Computed values

[ωB97M-V//ωB97X-D3(BJ)] the gas-phase addition MoO2Cl2 + BH3 → MoH(O)(BH2O)Cl2 (remark: not checked against measurements): enthalpy of the singlet transition state for step 2 of 2 relative to the separated reactants at 298 K = -57.4 kJ/mol
[scalar-relativistic r²SCAN] free pair of neutral sulfur and potassium atoms, lowest-lying electronic state obtained: highest occupied molecular orbital energy at a separation of 0.45 Å = -1.53 eV, highest occupied molecular orbital energy at a separation of 0.5 Å = -1.87 eV, highest occupied molecular orbital energy at a separation of 0.6 Å = -2.64 eV, highest occupied molecular orbital energy at a separation of 0.7 Å = -3.78 eV, highest occupied molecular orbital energy at a separation of 0.8 Å = -3.21 eV, highest occupied molecular orbital energy at a separation of 0.9 Å = -2.48 eV
[r²SCAN+rVV10//rev-vdW-DF2] ZrAl3 (zirconium trialuminide) [I4/mmm], (103) facet, outer planes as cut: Zr/Al/Al/Al at depths of 0.0/0.4/0.8/1.2 Å, axes: 4.0 × 4.0 × 17.3 Å (remark: not checked against measurements): workfunction = 3.6 eV; vs measured: ZrAl3 (phase not stated): work function 3.31 eV (1400 K, approximate)
[transition-state theory on r²SCAN+rVV10 with PBEsol's prefactor] individual Ti adatom on top of the second pseudomorphic Ti layer on Ta(110) (remark: not checked against measurements; the added element's arrangement is assumed): hopping rate per path in the easiest direction at 25 °C = 1.2e+08 s⁻¹, hopping rate per path in the easiest direction at 100 °C = 7.8e+08 s⁻¹, hopping rate per path in the easiest direction at 250 °C = 6.3e+09 s⁻¹, hopping rate per path in the easiest direction at 400 °C = 2e+10 s⁻¹
[HSE06] m-hafnium dioxide, Cr atom occupying a Hf lattice site, ground-state structure at each charge state q (remark: the supercell may bias an open shell's anisotropy; not checked against measurements): strain derivative of the defect formation energy, dE_f/dε, for biaxial tension in the (001) plane, q = -2, EF at the VBM = -163 meV/%, dE^f/dε under [100] uniaxial tension, charge state -2, EF = EV = -85 meV/%
[r²SCAN] cubic Y2O3 [Ia-3], Si on Y's site, charge +1, C2 symmetry: average distance between the defect Si atom and 4 neighboring O atoms = 1.688 Å, total magnetic moment (spin contribution) = 0 μ_B
[harmonic transition-state theory on rev-vdW-DF2] CHNH(ads) → CH(ads) + NH(ads) on mixed-terminated (Si/Ti) Ti5Si3(0001) (remark: this method missed its lab check on barriers; the program warned about an electronic state): log10 of the forward rate constant in s⁻¹ at 200 °C = 3.3, log10 of the forward rate constant in s⁻¹ at 300 °C = 5.1, log10 of the forward rate constant in s⁻¹ at 400 °C = 6.4, log10(k_rev/s⁻¹) at 300 °C, per site at unit coverages = -6.6
[r²SCAN+rVV10] α-PbO2-type TiO2 supercell (16 formula units) containing 1 Si on the Ti sublattice, SG C2, stress = 0 (remark: not checked against measurements; the α-PbO2-type cell's phonons weren't tested): avg. bond distance for Ti = 1.940 Å, CN_eff(Ti) = 5.6, avg. bond distance for Si = 1.808 Å, CN_eff(Si) = 5.9